With rev-vdW-DF2 on r2SCAN+rVV10 geometries, we obtain for single Bi atom on free-standing graphene with a six-atom vacancy (one ring removed) whose 6 edge atoms are each terminated by one F (remark: the same calculation in r2SCAN+rVV10 missed its lab check; the highest hop lies on one face, not in the crossing) a ΔE_TS for atom permeation, referenced to the gas-phase atom of 1.05 eV and an energy at the top of the pass-through path measured from the adatom state on the pristine monolayer of 1.24 eV.
Calculations on Ti single atom + 2 V_Se (adjacent, both top layer) in free-standing 1H-WSe₂ monolayer with r2SCAN+rVV10 (remark: this method missed its lab check; the top is a crossing of two electronic states) yield a ΔE_TS for atom permeation, referenced to the gas-phase atom of -1.54 eV, a transition-state energy for passing through the sheet, relative to bulk Ti of 3.34 eV and an energy at the top of the pass-through path measured from the adatom state on the pristine monolayer of 0.01 eV.